First-principles data

AgC2Cs [P42/mmc] by PBEsol+D3(BJ) (remark: doubtful: it relaxed to a cell whose proportions differ from the given one's by over 8%) -> E_form 0.5 eV per atom
CsF5Pb2 [I4/mmm], +1.6% uniaxial deformation along [100] by r2SCAN+rVV10+SOC -> mean atomic volume 19 Å³/atom